## amorphous phase of In-Ga-Zn-O with 4:2:3 cation stoichiometry, O atom (neighbours Ga at 1.84 Å (which has 3 O), In at 2.17 Å (6 O), In at 2.19 Å (6 O), Zn at 2.49 Å (5 O); 2.72 Å from the defect) at an O vacancy holding one H (charge 0; as H on metal; the missing O was bonded to 1 In, 1 Ga and 2 Zn; nearest metals Zn at 1.8 Å, Ga at 1.9 Å, Zn at 2.1 Å, In at 2.6 Å and Zn at 3.3 Å)
r2SCAN meta-GGA results
remark: not checked against measurements; a learned potential made the glass; it may ionize in a larger cell; this form is never the stable one in HSE06
oxygen-17 isotropic hyperfine coupling (HFC): -72.8 MHz
¹⁷O hyperfine principal value (smallest in magnitude): -65.3 MHz
principal value of A(¹⁷O) with the second-largest magnitude: -65.5 MHz
largest-magnitude ¹⁷O A-tensor principal component: -87.4 MHz

## alpha-Al2O3 (R-3c), Ca on Al's site next to interstitial Cu, charge -1, spin 1/2, about C3 symmetry, nucleus: O with 3 Al at 1.79 to 1.88 Å and 1 Cu at 2.10 Å, 2.46 Å from the atom with the most spin, mean of 3 alike
HSE06 hybrid DFT results
remark: this charge is never the stable one
¹⁷O A_iso: -165 MHz
anisotropic part b of the ¹⁷O hyperfine interaction (A∥ = a_iso + 2b): -14.2 MHz
spin density integrated over the atom's Voronoi cell: 0.101 electrons
local s-channel spin population (PAW-sphere projection): 0.017 electrons
Np↑ − Np↓ in the atom's PAW sphere: 0.065 electrons

## the reaction Ni(acac)2* → Ni(acac)* + acac* on Ni/Si-terminated NiSi(111) precovered with 5.2 Cl per nm², 1.54 nm² cell, acac: acetylacetonate
rev-vdW-DF2 results
remark: the layer rearranges into a higher form than its reference, and a lower one may exist; the search may have missed a lower arrangement of the layer; a lower path may have been missed; the saddle is mainly another motion than the bond's breaking; DFT didn't follow the whole path
Ni-O bond length in the transition state (breaking bond): 2.03 angstrom
ν_imag of the transition state (magnitude, slab frozen): 69 cm-1
Q_ads^TS (Bader, net): -1.48 e
E_ZPE(TS) − E_ZPE(IS): -0.07 eV

## elemental silicon, gold substitutional neighboring a selenium substitutional, charge +1, spin 1, about C3v symmetry, nucleus: Si with 4 Si at 2.34 to 2.36 Å, 3.86 Å from the atom with the most spin, mean of 6 alike
r2SCAN on HSE06 geometries results
remark: the ground state is unsure
spin density integrated over the atom's Voronoi cell: 0.041 electrons

## clean GaN(10-10), surface Ga atom (bonded to 3 N, and to N of the adsorbate; level with the adsorbate-free surface's top heavy atom) beside reacted SiH3(NiPr2) (split into C6H16NSi (on Ga and N) and H (on Ga)), coverage 1.01 per nm²
PBEsol ΔSCF on r2SCAN+rVV10 geometries results
remark: its lab check passed, but had no case like this; other products may be lower
binding energy offset of the gallium 2p3/2 photoemission peak from the substrate's own peak: 0.39 eV

## gas-phase dissociation Te(OH)(OtBu) → Te(OH) + OtBu
PBE0-D3(BJ)//ωB97X-D3(BJ) results
remark: not checked against measurements
bond dissociation energy D_0: 2.34 eV

## Ge_i near the HfO2/SiO2/Si0.75Ge0.25(001) interface (Si0.75Ge0.25 strained to Si), 1.4 Å into the amorphous SiO2 from interface 4, the lower (001) face of Si0.75Ge0.25 against SiO2, bonded to 3 O at charge +2, bonded to 1 H + 1 O + 2 Si at charge 0
HSE06 hybrid DFT results
remark: one site in one model; the defect moves or rebonds away from this site; not converged with the cell's size; its depth differs with its charge; this method missed its lab check
effective correlation energy U for defect charge q = +1: -2.07 eV

## reaction HCl* → Cl* + H* on Ni-terminated δ-Ni2Si(100) (axes b < a < c) precovered with 3.8 SiCl per nm², 1.05 nm² cell
r2SCAN+rVV10//rev-vdW-DF2 results
remark: the same calculation in rev-vdW-DF2 missed its lab check on clean surfaces' barriers
activation energy (Ea) relative to the adsorbed reactant state: 0.10 eV
Ea,rev (from separately adsorbed products): 0.93 eV

## Si2N2O (Cmc21), Al on Si's site next to O on N's site, charge +1, spin 1/2, about C1 symmetry, nucleus: O with 2 Si at 1.60 to 1.64 Å, 2.65 Å from the atom with the most spin
r2SCAN on HSE06 geometries results
remark: in a test radical the isotropic part was over 25% off the all-electron value
¹⁷O A_iso: -9.58 MHz
anisotropic part b of the ¹⁷O hyperfine interaction (A∥ = a_iso + 2b): -5.38 MHz

## β-Si3N4(0001) slab with 6.0 NH2 and 6.0 NH surface sites per nm², reaction N-H* + N-Zr(NMe2)3* → (N)2Zr(NMe2)2* + HNMe2 (later ligand exchange; following N-H* + Zr(NMe2)4 → N-Zr(NMe2)3* + HNMe2; the grafted Zr is bonded to one NH and one NH2 of the surface), 1.50 nm² cell
RPBE//r2SCAN+rVV10 results
remark: r2SCAN+rVV10 missed its lab check on barriers; may be largely strain
Ea: 0.78 eV
reverse barrier from the adsorbed products: 0.69 eV
overall energy barrier including desorption (largest rise from any state to a subsequent one): 0.78 eV

## SiH3N(CH3)2* → N(CH3)2* + SiH3* on Cl-precovered, Si-terminated Mo3Si(110) (8.9 Cl/nm²), 1.35 nm² cell
r2SCAN+rVV10//rev-vdW-DF2 results
remark: the same calculation in rev-vdW-DF2 missed its lab check on clean surfaces' barriers; the surface itself rearranges; the layer rearranges into a higher form than its reference, and a lower one may exist; it binds differently on the clean surface
ΔEa,app (covered − clean), with gas-phase reference states: 3.51 eV

## bixbyite diindium trioxide, magnesium-on-indium substitution neighboring a zinc-on-indium substitution, charge 0, on the In site with 6 O at 2.13 to 2.23 Å, atom: Mg with 6 O at 2.04 to 2.12 Å, part of the defect
r2SCAN meta-GGA results
ground-state Bader charge of Mg: 1.69 e

## amorphous phase of In-Ga-Zn-O with 1:1:2 cation stoichiometry, O atom (bonded to 1 In, 1 Ga and 2 Zn; 3.30 Å from the defect) at an O vacancy holding one H (charge +1; as H on metal; the missing O was bonded to 1 Ga and 3 Zn; nearest metals Zn at 1.8 Å, Zn at 1.8 Å, Zn at 2.2 Å, Ga at 2.7 Å and Zn at 3.3 Å)
HSE06 on r2SCAN geometries results
remark: such values missed their lab check; a learned potential made the glass
¹⁷O QCC (C_Q): 2.92 MHz

## aqueous-phase scission of the aluminum–phosphorus bond in Al(OH)2(H2O)-PH2 (a molecular model for AlP) by HCl, 3 further explicit waters, etchant at 1 mol/L, its parts already together, a path on which the metal first binds the new group
DLPNO-CCSD(T)/CBS//B3LYP-D4 plus ωB97M-V/SMD solvation results
remark: this method missed its lab check; the change with temperature is unreliable; the metal has fewer neighbors than in many solids, so may react far more easily than its film; the metal may hold too few waters; ωB97M-V's barriers on metals are below measured ones
log10(k_Eyring/s⁻¹) per bond at 80 °C with 1 mol/L pre-associated etchant: 5.5

## bare GaAs(110), F atom (in F5W; bonded to W; F-W 1.87 Å) of the adsorbed product of the step WF6 → WF5* + F*, coverage 0.74 per nm²
r2SCAN+rVV10 results
remark: the product may have lower forms
height relative to the topmost heavy atom of the surface before adsorption: 3.0 angstrom

## amorphous phase of In-Ga-Zn-O with 5:1:6 cation stoichiometry, O atom (bonded to 4 In; 3.70 Å from the defect) at interstitial H (charge -1; as a hydroxyl; nearest metals In at 2.7 Å, Zn at 2.7 Å, Ga at 2.8 Å, Zn at 2.8 Å and Zn at 3.3 Å)
r2SCAN meta-GGA results
remark: not checked against measurements; a learned potential made the glass; it may ionize in a larger cell; metals trap two of the electrons, and in HSE06 such forms are almost never as stable as charge +1; without the cell's charged background, about 0.2 eV higher per unit of positive charge; with the core hole its sign may differ
ΔEB(O 1s, initial state) with respect to the pristine-film O average: 0.39 eV
O 1s binding energy shift without final-state effects, relative to the same atom in the absence of the defect: 0.23 eV

## gas-phase dissociative electron attachment e⁻ + Mg(OH)(Me-amd) → Mg(Me-amd) + OH⁻, Me-amd: N,N'-dimethylacetamidinato
ωB97M-V//ωB97X-D3(BJ) results
remark: not checked against measurements
thermodynamic threshold (T = 0 K): 3.26 eV

## amorphous phase of In-Ga-Zn-O with 2:3:1 cation stoichiometry, O atom (bonded to 4 Ga; 2.54 Å from the defect) at an O vacancy holding two H (charge 0; as two H on metals; the missing O was bonded to 1 In, 2 Ga and 1 Zn; nearest metals Ga at 2.0 Å, Ga at 2.2 Å, In at 2.3 Å, Zn at 2.8 Å and Ga at 3.4 Å)
r2SCAN meta-GGA results
remark: such values missed their lab check; a learned potential made the glass
¹⁷O QCC (C_Q): 3.56 MHz
electric field gradient asymmetry parameter: 0.43

## tetragonal strontium titanium trioxide, gold-on-titanium substitution, net spin 1 μB at charge 0 and 0 μB at charge -1
DD-r2SCAN results
remark: one charge is never the lowest (negative U); depends on the cell's size; may include a distortion of the host itself
configuration coordinate displacement ΔQ for the 0/-1 transition: 4.43 amu^½ Å
largest shift in atomic position between the relaxed 0 and -1 charge states: 0.41 angstrom

## bare cubic TaN(100), distorted, C atom (bonded to H, 2 C and Ru; one of 6 alike) of intact adsorbed Ru(EtCp)2, coverage 0.65 per nm²
RPBE ΔSCF on r2SCAN+rVV10 geometries results
remark: not checked against measurements; the thin slab distorts; the surface is metastable, as it has a lower form; a lower magnetic state wasn't used; partly dissociated, with a bond stretched by over 18%; the slab is probably too thin, so it may be 0.4 eV off; a bond of the surface opens; a charge-transfer final state, so the main line may lie higher
core-level C 1s binding-energy shift (relative to C bonded to H, 2 C and Ru in gaseous Ru(EtCp)2, a mean over 6 such atoms, after adding the adsorbate-free surface's work function): -2.00 eV

## fluorinated wurtzite ZnO(10-10), with 11.9 F per nm², C atom (bonded to H, O and 2 C) of intact adsorbed iPrOH, coverage 0.75 per nm²
r2SCAN ΔSCF on r2SCAN+rVV10 geometries results
remark: its lab check passed, but had no case like this; the surface is metastable, as it has a lower form; a bond of the surface opens
C 1s core-level binding energy (CLBE, from the surface's pre-adsorption vacuum level, aligned to one measured peak): 293.24 eV

## a free-standing (011) film of 8 cation layers cut from polar orthorhombic (Pca21) ZrO2, polar axis c, with 3 × (O replaced by 2 F) on each face per 38 Å² cell
one-shot HSE06 on r2SCAN+rVV10 orbitals and geometries results
remark: not checked against measurements; includes the effect of the field from its faces' net charge; the bare film is only metastable
total-energy change per oxygen atom of the bare film replaced by 2 F, with uptake of HF and release of H2O (exothermic if negative): -1.877 eV

## gaseous PH2Br, name: bromophosphine
G0W0@ωB97X-D3(BJ)//ωB97X-D3(BJ) results
negative of the energy of occupied level 1 relative to vacuum, counted from the highest, degenerate levels grouped: 10.0 eV
negative of the energy of occupied level 2 relative to vacuum, counted from the highest, degenerate levels grouped: 10.9 eV
negative of the energy of occupied level 3 relative to vacuum, counted from the highest, degenerate levels grouped: 12.0 eV
negative of the energy of occupied level 4 relative to vacuum, counted from the highest, degenerate levels grouped: 13.6 eV
negative of the energy of occupied level 5 relative to vacuum, counted from the highest, degenerate levels grouped: 14.5 eV

## CoSi (P213), free-standing 0.62 nm thick (110) film, 12 atomic layers, both faces Si-terminated and cut 0.58 Å above the next Co/Si layer, with 3.7 O atoms/nm² adsorbed in an ordered layer on the top face, 300 K, current along [001], by projection on atomic spheres
r2SCAN meta-GGA results
remark: magnetic here, unlike the bulk, perhaps spuriously; functionals differ widely on its moments
layer-resolved ballistic conductance fraction (layer 12 from the top, Si plane): 4.3 %